First-principles data

ordered SrCd0.5Zn0.5OSe (space group P3m1) / r²SCAN / mean electron mass 0.23 m_e
Gd2HfO5 (gadolinium hafnium oxide) (space group Cmcm) / r²SCAN / mean electron mass 0.61 m_e
K2MgI2Br2 (space group C2/m) / r²SCAN+rVV10 / mean electron mass 0.34 m_e
LaCeTaN4 (space group Cmcm) / r²SCAN / mean electron mass 0.37 m_e
Tl2OsI2Br4 (space group C2/m) / r²SCAN+rVV10 / mean electron mass 1.70 m_e
Ba2AgCuSe2F2 (space group P-4m2) / r²SCAN / mean electron mass 0.35 m_e
Na6CaI8 (sodium calcium iodide) (space group Fm-3m) / r²SCAN+rVV10 / mean electron mass 0.29 m_e
Tl2UPuO6 (space group Fm-3m) / r²SCAN / mean electron mass 16.00 m_e
ordered Na1.5Li0.5Te (space group P-4m2) / r²SCAN+rVV10 / mean electron mass 0.25 m_e
Tl2CuF8 (thallium copper fluoride) (space group C2/m) / r²SCAN / mean electron mass 0.43 m_e
thortveitite-type manganese pyroarsenate / r²SCAN+U / mean electron mass 0.41 m_e
NaSm2CuS4 (sodium samarium copper sulfide) (space group Cmcm) / r²SCAN / mean electron mass 0.66 m_e
BaBiTaO6 (barium bismuth tantalum oxide) (space group P-31c) / r²SCAN / mean electron mass 0.65 m_e
C9H3Cl3N4O5 (space group P21) / r²SCAN+rVV10 / mean electron mass 5.10 m_e
hexagonal lutetium manganite (space group P63cm) / r²SCAN+U / mean electron mass 1.10 m_e
Tl2O (space group R-3m) / r²SCAN+rVV10 / mean electron mass 0.18 m_e